First-principles data

[r2SCAN] lead thorium oxide (PbTh3O7) (space group P21/m, no. 11): electronic permittivity by r2SCAN = 4.71
[r2SCAN] cesium silver selenide (CsAg3Se2) (space group C2/m, no. 12): electronic permittivity by r2SCAN = 7.34
[r2SCAN] BeF3O2P (space group Ima2, no. 46): electronic permittivity by r2SCAN = 1.86
[r2SCAN] AlNaS4Si (space group I-4, no. 82): electronic permittivity by r2SCAN = 3.95
[r2SCAN] BaSrPI (space group P21/m): electronic permittivity by r2SCAN = 5.17
[r2SCAN] RbLa2AsS2 (space group P-3m1): electronic permittivity by r2SCAN = 6.33
[r2SCAN] LiNbO2 (space group P63/mmc): electronic permittivity by r2SCAN = 8.22
[r2SCAN] PbSO4 (plumbous sulfate) (space group I-42m, no. 121): electronic permittivity by r2SCAN = 3.33